According to DFT-LDA, the point defect C_Si in Pt5InSi (P4/mmm, no. 123) (1 in 4) has a lattice parameter a of 3.917 Å, a unit-cell edge length c of 6.988 Å, an average distance from the impurity site to the 8 nearest atoms of 2.412 Å and a change in average atomic volume of -0.988 %.

According to rVV10, Sn3WS4Se4 (P-6m2, no. 187) has a D(E) averaged from about 0.4 eV below to about 0.4 eV above EF of 0.376 states/eV per atom and a highest Γ-point phonon frequency of the simulation cell of 357.9 cm^-1.

At the PET-OMat-S (machine-learned potential) level, the neutral point defect V_Si (4-fold site) in SrAuSi3 (I4mm, no. 107) (under +0.75% of biaxial strain in the (001) plane (on the ordered crystal's own axes), 25-atom cell, from the pure elements) shows a defect formation enthalpy ΔHf of 0.25 eV.

According to r2SCAN+rVV10, the neutral point defect B_i in tetrataenite (NiFe) (32-atom cell, Fe-rich) (remark: doubtful: it includes the strain energy of another functional's geometry) has a defect formation enthalpy ΔHf of 1.05 eV.

According to DFT (PBE), Ba4BiSb (I4mm, no. 107) has a D(E) averaged from about 0.2 eV below to about 0.2 eV above EF of 0.628 states/eV per atom.

According to DFT-LDA, a N-phase NaNbO3(11-20) slab (11.0 Å film) has an ionization potential (IP) of 6.69 eV.

At the DFT (PBEsol) level, YAgW2O8 (C2/m, no. 12) shows a formation energy per atom of -2.30 eV per atom.

According to SevenNet-0 (machine-learned potential), the (111) surface of Ru (Fm-3m) (4.4 Å film) has a surface formation energy of 2.51 J m-2.

At the LAK level, a neutral Sc vacancy (site 3 of 4) in Sc5Al3N8 (Cmm2) (32-atom cell) (remark: doubtful: the moment doesn't fit the electron count, so bands are partly filled on this k-mesh) shows a total spin magnetic moment of the cell of 2.051 Bohr magnetons and a largest local magnetic moment (spin contribution) of 0.272 Bohr magnetons.

According to DFT (PBE), luzonite-type InGa3P4 has a density ρ of 4.193 g/cc, a mean nearest-neighbour (NN) spacing of 2.418 Å, a lattice parameter a of 5.618 Å, an avg. distance from In to its 4 NNs of 2.530 Å and an avg. distance from Ga to its 4 NNs of 2.402 Å.

According to DFT (PBEsol), a RbFe2Bi2(101) slab (I4/mmm, no. 139) (10.5 Å film) has a computed band gap of 0.00 eV.

At the r2SCAN meta-GGA level, the neutral point defect S_i in SrS2 (I4/mcm, no. 140) (24-atom cell, S-rich) shows a defect formation enthalpy ΔHf of 1.66 eV.

At the DFT (PBEsol) level, ScNbO4 (Pc, no. 7) shows an avg. distance from Nb to its 7 NNs of 2.062 Å.

According to DFT (PBE), the (111) surface of W (Im-3m) (4.6 Å film) has a mean nearest-neighbour (NN) spacing of 2.505 Å, a separation of the film's two opposite outermost atomic planes of 3.159 Å and a shortest nearest-neighbor distance of 2.446 Å.

According to DFT (PBEsol), Be2Pb2AsP3 (R3m, no. 160) has a D(E) averaged from about 0.4 eV below to about 0.4 eV above EF of 0.127 states/eV per atom.

At the r2SCAN meta-GGA level, the neutral point defect V_P (site 3 of 3) in B6P5N (Cm, no. 8) (36-atom cell, from the pure elements) shows a defect formation enthalpy ΔHf of 4.94 eV.